Calculated properties

[HSE06 (relaxed in HSE06)] vacant O site in amorphous In–Ga oxide (In:Ga = 1:2), EF − E_CBM = 0, Δμ = 0 with respect to ½O2 (remark: a learned potential made the glass; not checked against measurements): standard deviation over sites of the formation energy (charge +2) = 0.81 eV